Computed values

Crystal, Space group, Functional, Result
Pd2B, Pnnm, r2SCAN+rVV10, largest plasma energy ħω_p along any direction 7.08 eV; plasma frequency spread Δω_p (max − min) 2.90 eV
Zn2P2Se6, P-31c, a fit to the RPA's screening (on r2SCAN's bands), range-separation parameter μ 1.24 Å⁻¹
Li2SrTiO4, I-42m, r2SCAN, "r2SCAN-BTE phonon thermal conductivity at 300 K, maximised over all directions 4.99 W m-1 K-1; Λ at κ_cum/κ_L = 0.5 (r2SCAN phonon BTE, 300 K) 15.7 nm; direction-averaged phonon thermal conductivity of the isotopically pure crystal at 300 K from the Boltzmann transport equation with r2SCAN 4.95 W m-1 K-1; four-phonon scattering fraction for heat-carrying modes at 300 K from the Boltzmann transport equation with r2SCAN 7 %"
TlInCl2, R-3m, r2SCAN+rVV10, cell volume per atom 31.9 Å^3/atom